DFT results

formula; symmetry; case; functional; result
CaAs2P; P-1; (10-1) surface; r2SCAN+rVV10; surface formation energy 0.8 J/m²
Zr2NbH6; Immm, orthorhombic; -; the RPA on the volume (on r2SCAN's orbitals); volume in the random-phase approximation 8.60 A^3/atom